Simulation summary

ordered Ga0.5Al0.5N (space group R-3m) by PBE0@PBE => calculated E_gap 4.10 eV
TaMoS4 (space group P-6m2), neutral S-site vacancy (V_S) (next to 3 Ta), 24-atom cell, from the pure elements by PBE+D3(BJ) => E_form 3.15 eV